DFT results

1. SiO2 (P6222), -1.2% biaxial strain in the (10-10) plane: DFT (PBEsol) strain-induced change in total energy 2.671 meV/atom, mean biaxial stress (tension positive) -2.399 GPa
2. Ga2Sc2Li (#127), +2.4% (100) biaxial strain, out-of-plane dimension fixed: DFT (PBE) strain-induced change in total energy 9.560 meV/atom, mean biaxial stress (tension positive) 3.233 GPa
3. InTl2LiF6 (#225), +2% uniaxial deformation along [001]: DFT (PBE) strain-induced change in total energy 0.169 meV/atom, stress along the uniaxial loading direction (positive for tension) 0.213 GPa
4. AlIn6P5As2 (#160), (0001) in-plane biaxial strain of +3%: rVV10 strain-induced change in total energy 17.06 meV/atom, mean biaxial stress (tension positive) 3.247 GPa
5. ZnMg5O6 (#12), +2% (001) biaxial strain, out-of-plane dimension fixed: rigid-ion Morse (force field) strain-induced change in total energy 9.028 meV/atom, mean biaxial stress (tension positive) 7.238 GPa
6. Bi2Se3 (Pnma), +2% biaxial strain in the (100) plane, other dimensions held: PBE+D3(BJ) strain-induced change in total energy 6.337 meV/atom, mean biaxial stress (tension positive) 1.786 GPa
7. Ba2SrTi3O9 (Cmmm), -2.4% uniaxial strain along [010]: rigid-ion Morse (force field) strain-induced change in total energy 5.689 meV/atom, stress along the uniaxial loading direction (positive for tension) -6.130 GPa
8. Ge2SnSiO8 (#1), (001) in-plane biaxial strain of -1.5%: MACE-MPA-0 (machine-learned potential) strain-induced change in total energy 1.512 meV/atom, mean biaxial stress (tension positive) -0.891 GPa
9. beta-sodium disulfide, (0001) in-plane biaxial strain of +1%: DFT (PBEsol) strain-induced change in total energy 0.981 meV/atom, mean biaxial stress (tension positive) 0.724 GPa
10. Zn2SSe (#156), +2% (0001) biaxial strain, out-of-plane dimension fixed: Stillinger-Weber (force field) strain-induced change in total energy 9.295 meV/atom, mean biaxial stress (tension positive) 3.413 GPa
11. Al5As4Sb (I-4m2), -0.5% biaxial strain in the (001) plane: GFN1-xTB (tight binding) strain-induced change in total energy 0.256 meV/atom, mean biaxial stress (tension positive) -0.379 GPa
12. gamma-cobalt orthosilicate, (001) in-plane biaxial strain of +1.5%: rigid-ion Morse (force field) strain-induced change in total energy 3.715 meV/atom, mean biaxial stress (tension positive) 3.963 GPa
13. NaLiTe2 (P63/mmc), +1.5% biaxial strain in the (0001) plane: MACE-MPA-0 (machine-learned potential) strain-induced change in total energy 2.272 meV/atom, mean biaxial stress (tension positive) 0.830 GPa
14. La3Si2 (P4/mbm), -1.5% biaxial strain in the (110) plane, other dimensions held: SevenNet-0 (machine-learned potential) strain-induced change in total energy 4.554 meV/atom, mean biaxial stress (tension positive) -1.810 GPa
15. TiMoN (I-4m2), +0.8% biaxial strain in the (001) plane: PET-OMat-S (machine-learned potential) strain-induced change in total energy 1.542 meV/atom, mean biaxial stress (tension positive) 2.392 GPa
16. Bi2Cs3 (#15), +0.5% uniaxial deformation along [100]: MACE-MPA-0 (machine-learned potential) strain-induced change in total energy 0.054 meV/atom, stress along the uniaxial loading direction (positive for tension) 0.063 GPa
17. MoWSe4 (#51), (001) in-plane biaxial strain of +0.5%: PBE+D3(BJ) strain-induced change in total energy 0.409 meV/atom, mean biaxial stress (tension positive) 0.654 GPa
18. Hf3ZrO8 (P-42m), -1.2% biaxial strain in the (001) plane: PET-MAD-S 1.6+D3(BJ) (machine-learned potential) strain-induced change in total energy 6.142 meV/atom, mean biaxial stress (tension positive) -7.545 GPa
19. Ni8MoV3 (#12), shear strain of +2.4% between the [001] and [010] directions: MACE-MPA-0 (machine-learned potential) strain-induced change in total energy 2.742 meV/atom, shear stress σ_s 3.114 GPa
20. Ga8P3As3Sb2 (#6), shear strain of +1.8% between the [001] and [010] directions: r2SCAN meta-GGA strain-induced change in total energy 0.860 meV/atom, shear stress σ_s 0.658 GPa
21. LuAlO3 (LuAP) (#160), (0001) in-plane biaxial strain of -3%: PET-OMat-S (machine-learned potential) strain-induced change in total energy 17.78 meV/atom, mean biaxial stress (tension positive) -8.776 GPa
22. wurtzite zinc oxide, -1.5% uniaxial deformation along [0001]: DFT-LDA strain-induced change in total energy 1.099 meV/atom, stress along the uniaxial loading direction (positive for tension) -1.938 GPa
23. GaInSeTe (#8), -1.5% (100) biaxial strain, out-of-plane dimension fixed: MACE-MPA-0 (machine-learned potential) strain-induced change in total energy 4.137 meV/atom, mean biaxial stress (tension positive) -1.762 GPa
24. zincblende silicon carbide, +1% (111) biaxial strain, out-of-plane dimension fixed: DFT (PBEsol) strain-induced change in total energy 3.760 meV/atom, mean biaxial stress (tension positive) 5.777 GPa